Within PBE0-D3(BJ), the gas-phase reaction TiCl3(StBu) → TiCl3 + StBu is found to have a Ti-S internuclear distance to the outgoing ligand in the undissociated reactant of 2.227 angstrom, a total bond order to the leaving ligand (Wiberg-Mayer analysis) of 1.24, a relaxed force constant of the dissociating bond of 226 N/m, an atoms-in-molecules (AIM) charge on the leaving ligand in the reactant of -0.33 e and an electronic dissociation energy with fragments kept at their geometries in the reactant of 296 kJ mol⁻¹.